Computed values

[HSE06] MoTa2K2TeO12 [C2, monoclinic]: theoretical bandgap energy = 4.18 eV
[r2SCAN+rVV10] AgHgCdTe3 [C2/m], (201) surface: surface formation energy = 0.34 J/m²
[r2SCAN] CaB4O7 [Pnma, orthorhombic]: B0 = 150 GPa
[r2SCAN+rVV10, without spin-orbit coupling, at 300 K] RbAcS2 [R-3m]: m*_DOS,e = 1.40 m_e, DOS effective mass md* for holes = 6.65 m_e
[r2SCAN+rVV10] Ca3Rb2Si4Te4O24 [R-3, rhombohedral]: Wulff shape elongation = 1, particle flatness (Wulff model) = 3.19, Wulff area fraction of the main facet family = 60 %, weighted surface energy of the Wulff shape = 0.40 J/m², ΔEf (5 nm particle) = -2.077 eV atom⁻¹, equilibrium morphology sphericity = 0.73
[HSE06] ZnBeSe2 [Pmc21]: theoretical bandgap energy = 3.47 eV
[r2SCAN+rVV10] In3SbAsP [Cm, monoclinic]: E_form = -0.28 eV atom⁻¹
[r2SCAN] Ir2MgGe [Fm-3m, cubic]: calculated density = 14.18 g/cc, decomposition energy ΔEd (compound minus competing phases) = 78 meV/atom, cohesive energy of the solid = 5.30 eV atom⁻¹, DOS at the Fermi level = 0.26 per eV per atom
[r2SCAN] ZnHfO3 [R-3]: mean atomic volume = 11.5 Å3/atom
[r2SCAN+rVV10] GdBi15Te16Se16 [P1], (10-1) surface: surface formation energy = 0.41 J/m²
[PBEsol] Be2Pd3P [P4/mmm, tetragonal]: E_form = -0.52 eV atom⁻¹
[r2SCAN] Hf2ScN [R3m, rhombohedral]: calculated density = 10.21 g/cc, decomposition energy ΔEd (compound minus competing phases) = 16 meV/atom, cohesive energy of the solid = 6.47 eV atom⁻¹, DOS at the Fermi level = 0.37 per eV per atom